{"formula": "BiPd₂O₄", "sg": "P1̄", "xc": "HSE06+SOC", "S (undoped, τ ∝ 1/DOS, 300 K) [μV K⁻¹]": -96, "S (undoped, τ ∝ 1/DOS, 600 K) [μV K⁻¹]": 139, "S (undoped, τ ∝ 1/DOS, 900 K) [μV K⁻¹]": 215}
{"formula": "alpha-magnesium bismuthide", "xc": "r2SCAN+SOC", "remark": "The undoped crystal's own electrons and holes change the coefficient by 10 μV/K or more up to 10²⁰ per cm³ at 300 K, up to 10²⁰ at 600 K and up to 10²⁰ at 900 K, and the second set's often at heavier doping and lower temperature too. Those values, of which some even have their sign reversed, hang on the overlap, and on giving electrons and holes the same relaxation time. r2SCAN can close a real gap. HSE06 gives these bands no gap", "S (undoped, τ ∝ 1/DOS, 300 K) [μV K⁻¹]": -45, "S (undoped, τ ∝ 1/DOS, 600 K) [μV K⁻¹]": -55, "S (undoped, τ ∝ 1/DOS, 900 K) [μV K⁻¹]": -52}
{"formula": "BaAu₂SiS₄", "sg": "I222", "xc": "HSE06+SOC", "S (undoped, τ ∝ 1/DOS, 900 K) [μV K⁻¹]": -406}
{"formula": "PtTiO₄", "sg": "I4₁md", "xc": "r2SCAN+SOC", "remark": "The undoped crystal's own electrons and holes change the coefficient by 10 μV/K or more up to 10¹⁹ per cm³ at 900 K, and the second set's often at heavier doping and lower temperature too. Those values hang on the gap, and on giving electrons and holes the same relaxation time. r2SCAN usually makes a gap too narrow. HSE06 gives these bands a gap of 2.34 eV", "S (undoped, τ ∝ 1/DOS, 600 K) [μV K⁻¹]": -588, "S (undoped, τ ∝ 1/DOS, 900 K) [μV K⁻¹]": -412}
{"formula": "YRh₃C", "sg": "Pm3̄m", "xc": "r2SCAN+SOC", "remark": "The undoped crystal's own electrons and holes change the coefficient by 10 μV/K or more up to 10²⁰ per cm³ at 300 K, up to 10²¹ at 600 K and up to 10²¹ at 900 K, and the second set's often at heavier doping and lower temperature too. Those values, of which some even have their sign reversed, hang on the overlap, and on giving electrons and holes the same relaxation time. r2SCAN can close a real gap. HSE06 gives these bands no gap", "S (undoped, τ ∝ 1/DOS, 300 K) [μV K⁻¹]": 11, "S (undoped, τ ∝ 1/DOS, 600 K) [μV K⁻¹]": 29, "S (undoped, τ ∝ 1/DOS, 900 K) [μV K⁻¹]": 24}
{"formula": "Ag₂PdSnF₈", "sg": "P1̄", "xc": "r2SCAN+SOC", "remark": "The undoped crystal's own electrons and holes change the coefficient by 10 μV/K or more up to 10¹⁸ per cm³ at 900 K, and the second set's often at heavier doping and lower temperature too. Those values hang on the gap, and on giving electrons and holes the same relaxation time. r2SCAN usually makes a gap too narrow. HSE06 gives these bands a gap of 2.94 eV; The holes are so heavy that they may hop rather than move in bands, which the calculation assumes", "S (undoped, τ ∝ 1/DOS, 600 K) [μV K⁻¹]": -107, "S (undoped, τ ∝ 1/DOS, 900 K) [μV K⁻¹]": 45}
{"formula": "AuGe₂S₂", "sg": "C2/m", "xc": "HSE06+SOC", "S (undoped, τ ∝ 1/DOS, 300 K) [μV K⁻¹]": -17, "S (undoped, τ ∝ 1/DOS, 600 K) [μV K⁻¹]": -47, "S (undoped, τ ∝ 1/DOS, 900 K) [μV K⁻¹]": -58}
{"formula": "SrCu₂GeSe₄", "sg": "Ama2", "xc": "r2SCAN+SOC", "remark": "The undoped crystal's own electrons and holes change the coefficient by 10 μV/K or more up to 10¹⁹ per cm³ at 900 K, and the second set's often at heavier doping and lower temperature too. Those values hang on the gap, and on giving electrons and holes the same relaxation time. r2SCAN usually makes a gap too narrow. HSE06 gives these bands a gap of 1.70 eV", "S (undoped, τ ∝ 1/DOS, 600 K) [μV K⁻¹]": -510, "S (undoped, τ ∝ 1/DOS, 900 K) [μV K⁻¹]": -357}